| compound | space group | case | functional | result |
|---|---|---|---|---|
| CdCaGe₂N₄ | I-4 | - | DD-RSH-CAM with spin-orbit coupling | calculated band-gap energy 2.94 eV |
| Mg₂Ge₃O₈ | Pmn2₁ | - | DFT-HSE06 | calculated band-gap energy 5.12 eV |
| GaPtMg | F-43m | - | DFT-r2SCAN | total magnetic moment per atom 0.00 μ_B/atom |
| CsCuCd2Ga6Sn8Te8 | R-3m | - | r2SCAN+rVV10 | calculated band-gap energy 0.00 eV |
| Al₈Be₄Mg₄LaSrBaCsN₁₆ | I-4 | (2 1 0) facet | DFT-r2SCAN | surface formation energy 1.06 J/m2 |
| GaY₂Si | P2₁/m | interstitial nitrogen atom | DFT-r2SCAN | interstitial nitrogen binding energy 1.48 eV; relaxation volume of one N interstitial 4.6 Å³; total magnetic moment of the cell with one extra N atom relative to the pristine cell 0.70 Bohr magnetons |
| ThTeSe | Pnma | - | DFT-r2SCAN | density ρ 8.55 g/cm^3; energy relative to the most stable decomposition products -77 meV atom⁻¹; cohesive energy E_c 5.38 eV atom⁻¹ |
| GeNb₂Te₄ | P2₁/c | start: HSE06 | GW (G0W0 from HSE06) | calculated band-gap energy 0.26 eV |
| NdBCSe | Cmce | - | r2SCAN+rVV10 | formation energy -1.13 eV atom⁻¹ |
| GdK₃Br₆ | P2₁/c | (1 1 0) facet | DFT-r2SCAN | surface formation energy 0.18 J/m2 |
| KMo3Se3 | P63/m | (10-10) surface | r2SCAN+rVV10 | work function 3.15 eV |
| ordered NdBCTe₀.₅Se₀.₅ | Aea2 | - | r2SCAN+rVV10 | bulk modulus K 75 GPa |